Simulation summary

Calculations on holes in CaAl2O(BO3)2 in R-3c with r2SCAN+SOC (remark: The holes are so heavy that they may hop rather than move in bands, which the calculation assumes) yield a S at carrier concentration 1e+18 cm⁻³ and T = 300 K of 797 uV/K, a S at carrier concentration 1e+19 cm⁻³ and T = 300 K of 599 uV/K, a S at carrier concentration 1e+20 cm⁻³ and T = 300 K of 401 uV/K and a S at carrier concentration 1e+21 cm⁻³ and T = 300 K of 208 uV/K.
With r2SCAN+SOC, we obtain for p-type conduction in TaTc in Pm-3m, No. 221 (remark: The undoped crystal's own electrons and holes change the coefficient by 10 μV/K or more up to 10²¹ per cm³ at 300 K, up to 10²¹ at 600 K and up to 10²¹ at 900 K, and the second set's often at heavier doping and lower temperature too. Those values hang on the overlap, and on giving electrons and holes the same relaxation time. HSE06 gives these bands no gap) a S at carrier concentration 1e+18 cm⁻³ and T = 300 K of 3 uV/K, a S at carrier concentration 1e+19 cm⁻³ and T = 300 K of 3 uV/K, a S at carrier concentration 1e+20 cm⁻³ and T = 300 K of 3 uV/K and a S at carrier concentration 1e+21 cm⁻³ and T = 300 K of 3 uV/K.
With r2SCAN+SOC, we obtain for conduction electrons in Pb(OH)Cl in C2/m, No. 12 a S at carrier concentration 1e+18 cm⁻³ and T = 300 K of -479 uV/K, a S at carrier concentration 1e+19 cm⁻³ and T = 300 K of -284 uV/K, a S at carrier concentration 1e+20 cm⁻³ and T = 300 K of -112 uV/K and a S at carrier concentration 1e+21 cm⁻³ and T = 300 K of -19 uV/K.
With r2SCAN+SOC, we obtain for conduction electrons in NdAgPb in P63mc, No. 186 (remark: The undoped crystal's own electrons and holes change the coefficient by 10 μV/K or more up to 10²¹ per cm³ at 300 K, up to 10²¹ at 600 K and up to 10²¹ at 900 K, and the second set's often at heavier doping and lower temperature too. Those values hang on the overlap, and on giving electrons and holes the same relaxation time. r2SCAN can close a real gap. In the DFT code and without spin-orbit coupling, HSE06 gives these bands no gap) a S at carrier concentration 1e+18 cm⁻³ and T = 300 K of -21 uV/K, a S at carrier concentration 1e+19 cm⁻³ and T = 300 K of -22 uV/K, a S at carrier concentration 1e+20 cm⁻³ and T = 300 K of -23 uV/K and a S at carrier concentration 1e+21 cm⁻³ and T = 300 K of -24 uV/K.
Calculations on holes in α'-Sr2SiO4 in Pnma with HSE06+SOC yield a S at carrier concentration 1e+18 cm⁻³ and T = 300 K of 655 uV/K, a S at carrier concentration 1e+19 cm⁻³ and T = 300 K of 457 uV/K, a S at carrier concentration 1e+20 cm⁻³ and T = 300 K of 270 uV/K and a S at carrier concentration 1e+21 cm⁻³ and T = 300 K of 129 uV/K.
With HSE06+SOC, we obtain for conduction electrons in sanbornite (BaSi2O5) a S at carrier concentration 1e+18 cm⁻³ and T = 300 K of -400 uV/K, a S at carrier concentration 1e+19 cm⁻³ and T = 300 K of -210 uV/K and a S at carrier concentration 1e+20 cm⁻³ and T = 300 K of -68 uV/K.
With HSE, we obtain for p-type conduction in scheelite-type NdAsO4 a S at carrier concentration 1e+18 cm⁻³ and T = 300 K of 759 uV/K, a S at carrier concentration 1e+19 cm⁻³ and T = 300 K of 561 uV/K, a S at carrier concentration 1e+20 cm⁻³ and T = 300 K of 364 uV/K and a S at carrier concentration 1e+21 cm⁻³ and T = 300 K of 179 uV/K.
With HSE06+SOC, we obtain for conduction electrons in Ag2Al2Te3S in C2, No. 5 a S at carrier concentration 1e+18 cm⁻³ and T = 300 K of -279 uV/K, a S at carrier concentration 1e+19 cm⁻³ and T = 300 K of -111 uV/K and a S at carrier concentration 1e+20 cm⁻³ and T = 300 K of -30 uV/K.
With r2SCAN+SOC, we obtain for electrons in BaHgS2 in Pmc21 a S at carrier concentration 1e+18 cm⁻³ and T = 300 K of -381 uV/K, a S at carrier concentration 1e+19 cm⁻³ and T = 300 K of -192 uV/K and a S at carrier concentration 1e+20 cm⁻³ and T = 300 K of -58 uV/K.
With r2SCAN+SOC, we obtain for conduction electrons in Lu6WO12 in R-3, No. 148 (remark: The electrons are so heavy that they may hop rather than move in bands, which the calculation assumes) a S at carrier concentration 1e+18 cm⁻³ and T = 300 K of -738 uV/K, a S at carrier concentration 1e+19 cm⁻³ and T = 300 K of -540 uV/K, a S at carrier concentration 1e+20 cm⁻³ and T = 300 K of -340 uV/K and a S at carrier concentration 1e+21 cm⁻³ and T = 300 K of -135 uV/K.
Calculations on p-type conduction in LiCaMgSiN3 in C2/m, No. 12 with r2SCAN+SOC yield a S at carrier concentration 1e+18 cm⁻³ and T = 300 K of 554 uV/K, a S at carrier concentration 1e+19 cm⁻³ and T = 300 K of 357 uV/K, a S at carrier concentration 1e+20 cm⁻³ and T = 300 K of 172 uV/K and a S at carrier concentration 1e+21 cm⁻³ and T = 300 K of 56 uV/K.
With r2SCAN+SOC, we obtain for p-type conduction in RbSb4F13 in I4/m, No. 87 (remark: The holes are so heavy that they may hop rather than move in bands, which the calculation assumes) a S at carrier concentration 1e+18 cm⁻³ and T = 300 K of 746 uV/K, a S at carrier concentration 1e+19 cm⁻³ and T = 300 K of 547 uV/K, a S at carrier concentration 1e+20 cm⁻³ and T = 300 K of 349 uV/K and a S at carrier concentration 1e+21 cm⁻³ and T = 300 K of 155 uV/K.